crystal, symmetry, case, theory, remark, result
perovskite YRuO3(100) slab, -, 8.7 Å thick film, DFT (PBEsol), doubtful, work function 4.23 eV
In2Ga3Sb5, #22, "point defect Hg_Ga (site 2 of 2), sublattice concentration 1/9", r2SCAN meta-GGA, -, substitution energy 0.95 eV
Cd4SeTe3, #38, -, DFT (PBEsol), -, volume 32.7 Å³ per atom
Cu3In, #139, -, HSE06 hybrid DFT, -, density of states within about 0.2 eV of the Fermi level 0.220 states/eV per atom; mean Fermi velocity 15.20 10⁵ m/s
Ti4FeNi, Cmmm, "(100) surface, 8.4 Å film", r2SCAN meta-GGA, -, surface energy 2.04 J/m²
VRu2Ga, Fm-3m, "neutral Ga-on-V antisite, 32-atom cell", HSEsol, -, density of states within about 0.4 eV of the Fermi level 0.245 states/eV per atom
MoNi2Si3, Pmc21, -, r2SCAN meta-GGA, -, formation energy -0.45 eV per atom
TaSnSe2(11-20) slab, #194, 6.8 Å thick film, HSE06 hybrid DFT, doubtful: it includes the strain energy of another functional's geometry, surface energy 0.83 J/m²